First-principles data

- Ba$_3$CaCo$_2$Na$_2$N$_2$ (Fmmm, no. 69): DFT-PBEsol (remark: doubtful: the cell and its end members may not have kept one structure) energy of mixing from Ba2CoNaN and Ca2CoNaN in the P4/mmm structure 29.33 meV/atom